Simulation summary

the aqueous cleavage of the Sn-O bond of Sn(OH)3-OSn(OH)3 (a cluster model of SnO2) by H2O2 (keeping its O-O bond), 3 further explicit waters, etchant at 1 mol/L, an alternative to the lowest path found, a path on which the metal first binds the new group by ωB97M-V/C-PCM//B3LYP-D4 (remark: this method missed its lab check; rough, as a constrained structure stands in for a saddle; the metal has fewer neighbors than in many solids, so may react far more easily than its film; the metal may hold too few waters; ωB97M-V's barriers on metals are below measured ones; forms with a further bridge, which can be much lower, were left out) → ΔG‡ at 25 °C (maximum rise in G from the reactants or any prior minimum) 47.6 kJ/mol
the aqueous cleavage of the Si-N bond of Si(OSiH3)2(NH2)-NHSiH3 (a cluster model of silicon oxynitride) by H2F3⁻, 3 further explicit waters, etchant at 1 mol/L, an alternative to the lowest path found, associative path by ωB97M-V/C-PCM//B3LYP-D4 (remark: this method missed its lab check; ωB97M-V's Si-N barriers are far below those from measured etch rates) → ΔG‡ at 25 °C (maximum rise in G from the reactants or any prior minimum) 61.2 kJ/mol
Ti-O scission by HO<sub>2</sub>⁻(aq) (no O-O scission in the anion, TiO<sub>2</sub> modeled as the cluster Ti(OH)<sub>3</sub>-OTi(OH)<sub>3</sub>), with 3 extra explicit water molecules and 1 M etchant, route where the new group first attaches to the metal by r2SCAN-D4/SMD//B3LYP-D4 (remark: this method missed its lab check; the metal has fewer neighbors than in many solids, so may react far more easily than its film; the metal may hold too few waters; ωB97M-V's barriers on metals are below measured ones; forms with a further bridge, which can be much lower, were left out) → ΔG‡ at 25 °C (maximum rise in G from the reactants or any prior minimum) 44.0 kJ/mol, base-10 logarithm of the per-bond Eyring rate in s⁻¹ at 25 °C and an etchant concentration of 1 mol L⁻¹ 5.1
aqueous-phase scission of the aluminum–phosphorus bond in AlCl₂(H₂O)-PH₂ (a molecular model for AlP) by HF, 3 further explicit waters, etchant at 1 mol/L, a path on which the metal first binds the new group by LC-ωPBE-D3(BJ)/SMD//B3LYP-D4 (remark: this method missed its lab check; the metal has fewer neighbors than in many solids, so may react far more easily than its film; the metal may hold too few waters; ωB97M-V's barriers on metals are below measured ones) → ΔG‡ at 25 °C (maximum rise in G from the reactants or any prior minimum) 57.7 kJ/mol, base-10 logarithm of the per-bond Eyring rate in s⁻¹ at 25 °C and an etchant concentration of 1 mol L⁻¹ 2.7
Si–Si bond scission in SiH<sub>2</sub>F-SiH<sub>3</sub> (Si cluster model) by aqueous F⁻ in the presence of NH<sub>4</sub>⁺, 3 additional explicit water molecules, 1 M preassociated etchant, associative pathway by ωB97M-V/SMD//B3LYP-D4 (remark: this method missed its lab check) → ΔG‡ at 25 °C (maximum rise in G from the reactants or any prior minimum) 64.0 kJ/mol, log10 k (Eyring, per bond, k in s⁻¹, 25 °C, 1 M preassociated etchant) 1.6
cleavage of the Ta–O bond by aqueous OH⁻ in the TaO(OH)<sub>2</sub>-OTaO(OH)<sub>2</sub> cluster model of Ta<sub>2</sub>O<sub>5</sub>, 3 more waters included explicitly, 1 mol dm⁻³ etchant, proceeds by hydrolysis by ωB97M-V/C-PCM//B3LYP-D4 (remark: this method missed its lab check; the metal has fewer neighbors than in many solids, so may react far more easily than its film; the metal may hold too few waters; ωB97M-V's barriers on metals are below measured ones; forms with a further bridge, which can be much lower, were left out) → ΔG‡ at 25 °C (maximum rise in G from the reactants or any prior minimum) 56.1 kJ/mol, base-10 logarithm of the per-bond Eyring rate in s⁻¹ at 25 °C and an etchant concentration of 1 mol L⁻¹ 3.0
Si-O bond scission in Si(CH<sub>3</sub>)(OH)<sub>2</sub>-OSi(OH)<sub>3</sub> (low-k SiCOH cluster model) by aqueous OH⁻ in the presence of N(CH<sub>3</sub>)<sub>4</sub>⁺, 3 additional explicit water molecules, 1 M preassociated etchant, associative pathway by PBE0-D3(BJ)/SMD//B3LYP-D4 (remark: this method missed its lab check) → ΔG‡ at 25 °C (maximum rise in G from the reactants or any prior minimum) 76.9 kJ/mol, log10 k (Eyring, per bond, k in s⁻¹, 25 °C, 1 M preassociated etchant) -0.7
reaction SiF<sub>3</sub>-SiH<sub>2</sub>SiH<sub>3</sub> + HF<sub>2</sub>⁻ (Si-Si cleavage, aqueous, Si cluster model), 3 extra explicit H2O, [etchant] = 1 M, associative alternative to the lowest pathway found by DLPNO-CCSD(T)/CBS//B3LYP-D4 plus ωB97M-V/SMD solvation (remark: this method missed its lab check; rough, as a constrained structure stands in for a saddle) → ΔG‡ at 25 °C (maximum rise in G from the reactants or any prior minimum) 60.1 kJ/mol
Ti-N bond rupture in aqueous solution for the cluster Ti(OH)<sub>3</sub>-NHTi(OH)<sub>3</sub> (model of the oxidized Ti nitride surface) attacked by HO<sub>2</sub>⁻ with its O-O bond left intact, 3 additional explicit water molecules, 1 M etchant, alternative to the lowest pathway found, incoming group binds to the metal first by ωB97M-V/C-PCM//B3LYP-D4 (remark: this method missed its lab check; the metal has fewer neighbors than in many solids, so may react far more easily than its film; the metal may hold too few waters; ωB97M-V's barriers on metals are below measured ones; forms with a further bridge, which can be much lower, were left out) → ΔG‡ at 25 °C (maximum rise in G from the reactants or any prior minimum) 15.5 kJ/mol
cleavage of the Si–O bond by aqueous HF<sub>2</sub>⁻ in the Si(OH)<sub>2</sub>F-OSi(OH)<sub>3</sub> cluster model of SiO<sub>2</sub>, 6 extra explicit H2O, [etchant] = 1 M, associative alternative to the lowest pathway found by r2SCAN-D4/SMD//B3LYP-D4 (remark: this method missed its lab check) → ΔG‡ at 25 °C (maximum rise in G from the reactants or any prior minimum) 49.7 kJ/mol
aqueous reaction between the OH⁻ anion and Si(OH)<sub>3</sub>-F that breaks the Si–F bond, 1 M etchant, 4 more waters treated explicitly, associative channel by PBE0-D3(BJ)/SMD//B3LYP-D4 (remark: this method missed its lab check) → ΔG‡ at 25 °C (maximum rise in G from the reactants or any prior minimum) 47.2 kJ/mol, base-10 logarithm of the per-bond Eyring rate in s⁻¹ at 25 °C and an etchant concentration of 1 mol L⁻¹ 4.5
scission of the Si-N bond of SiF<sub>3</sub>-NHSiF<sub>3</sub> (a Si3N4 model cluster) by OH⁻ in aqueous solution, 1 M etchant, 3 more waters treated explicitly, associative channel by LC-ωPBE-D3(BJ)/SMD//B3LYP-D4 (remark: this method missed its lab check; ωB97M-V's Si-N barriers are far below those from measured etch rates) → ΔG‡ at 25 °C (maximum rise in G from the reactants or any prior minimum) 80.3 kJ/mol, base-10 logarithm of the per-bond Eyring rate in s⁻¹ at 25 °C and an etchant concentration of 1 mol L⁻¹ -1.3
Si–O scission by H<sub>2</sub>PO<sub>4</sub>⁻(aq) in the Si(OH)<sub>3</sub>-OGe(OH)<sub>3</sub> cluster representing the oxide of SiGe, 1 M etchant, 3 more waters treated explicitly, associative channel by r2SCAN-D4/SMD//B3LYP-D4 (remark: this method missed its lab check) → ΔG‡ at 25 °C (maximum rise in G from the reactants or any prior minimum) 57.0 kJ/mol, base-10 logarithm of the per-bond Eyring rate in s⁻¹ at 25 °C and an etchant concentration of 1 mol L⁻¹ 2.8
In–Sb bond cleavage in In(OH)<sub>2</sub>(H<sub>2</sub>O)-SbH<sub>2</sub> (a cluster model of InSb) by HBr in aqueous solution, with 3 extra explicit solvent waters and 1 molar etchant (already assembled), an alternative to the lowest-lying pathway found, new ligand first attaches to the metal center by ωB97M-V/C-PCM//B3LYP-D4 (remark: this method missed its lab check; the metal has fewer neighbors than in many solids, so may react far more easily than its film; the metal may hold too few waters; ωB97M-V's barriers on metals are below measured ones) → ΔG‡ at 25 °C (maximum rise in G from the reactants or any prior minimum) 171.1 kJ/mol
cleavage of the Si–O bond by aqueous OH⁻ in the SiF<sub>3</sub>-OSiH<sub>3</sub> cluster model of SiO<sub>2</sub>, 4 extra explicit H2O, [etchant] = 1 M, associative alternative to the lowest pathway found by PBE0-D3(BJ)/SMD//B3LYP-D4 (remark: this method missed its lab check; rough, as a constrained structure stands in for a saddle) → ΔG‡ at 25 °C (maximum rise in G from the reactants or any prior minimum) 64.0 kJ/mol
the aqueous cleavage of the Ge-Ge bond of Ge(OH)-Ge at a corner of a ten-atom cage cut from germanium and capped with H, as on a (111) face (a cluster model of germanium) by HF, 3 further explicit waters, etchant at 1 mol/L, an alternative to the lowest path found, direct path with no adduct by LC-ωPBE-D3(BJ)/SMD//B3LYP-D4 (remark: this method missed its lab check; rough, as a constrained structure stands in for a saddle; ωB97M-V's barriers for Ge and SiGe are far above those from measured etch rates) → ΔG‡ at 25 °C (maximum rise in G from the reactants or any prior minimum) 159.2 kJ/mol